{"compound": "La₂GeAt₂", "space_group": "R3̄m", "method": "r2SCAN+rVV10", "formation energy per atom [eV per atom]": -1.34}
{"compound": "C₆H₂Cl₃OTl", "space_group": "C2/c", "method": "r2SCAN+rVV10 shifted to the HSE06 gap", "direct absorption onset at α = 1 μm⁻¹ [eV]": 3.47, "calculated blueshift of the absorption onset from the bandgap [eV]": 0.11, "direct absorption onset at α = 10 μm⁻¹ [eV]": 4.10, "absorption coefficient at 589 nm from direct transitions [per μm]": 0.00, "maximum theoretical PV efficiency for a 0.5-micrometer-thick absorber (direct absorption only) [%]": 1.4}
{"compound": "C₁₀H₁₆BrCuN₄Se₂", "space_group": "C2/c", "method": "r2SCAN+rVV10", "V_zz at the Br nucleus [×10²¹ V/m²]": 16.3, "η_Q(Br)": 0.07, "magnitude of C_Q(Br) [MHz]": 121, "max. NQR freq. (Br) [MHz]": 60.8}
{"compound": "ScMgRhPd", "space_group": "F4̄3m", "method": "r2SCAN", "atomic volume [Å3/atom]": 16.1}
{"compound": "Sr₄PdCu₃", "space_group": "Pmm2", "method": "r2SCAN", "L* value": 80, "CIE 1976 a* coordinate": 0.00, "CIELAB b* (+ yellow, − blue)": 12, "chroma C*": 12}
{"compound": "Pd₂HfGe", "space_group": "Cmcm", "method": "r2SCAN", "ω_p [eV]": 4.23, "v_F,rms [×10⁵ m/s]": 4.52, "bulk resistivity × electron mean free path [×10⁻¹⁶ Ω m²]": 13.2, "minimum plasma frequency [eV]": 3.24, "maximum plasma energy ħω_p [eV]": 5.24, "best-axis ρλ [×10⁻¹⁶ Ω m²]": 9.09}
{"compound": "Na₃CoSn₃S₈", "space_group": "R3̄m", "method": "r2SCAN", "electron effective mass in the ab plane [m₀]": 0.96, "effective electron mass in the c direction [m₀]": 1.4}
{"compound": "CeHgBr6", "space_group": "P-31m", "method": "HSE06", "calculated E_g^dir [eV]": 2.36, "calculated SOC-corrected band gap [eV]": 2.10, "calculated direct gap E_g,dir with spin-orbit coupling included [eV]": 2.11}
{"compound": "CmHTe", "space_group": "P6̄m2", "method": "r2SCAN", "E_above_hull [meV atom⁻¹]": 0.0, "cohesive energy (E_coh) [eV per atom]": 4.06, "ρ [g/cm^3]": 10.05, "total magnetization [μB per formula unit]": 0.00, "formation energy per atom including spin-orbit coupling [eV per atom]": -1.245}
{"compound": "HfTeS", "space_group": "C2/m", "method": "r2SCAN+rVV10", "Fermi-level density of states [per eV per atom]": 0.093}
{"compound": "NiPtP", "space_group": "P2₁/m", "method": "r2SCAN", "mean net atomic charge of Ni from Bader analysis [e]": 0.28, "mean net atomic charge of Pt from Bader analysis [e]": -0.24, "mean net atomic charge of P from Bader analysis [e]": -0.04}
{"compound": "CoRh4Ir5", "space_group": "P4/mmm", "method": "r2SCAN", "formation energy per atom [eV per atom]": 0.00}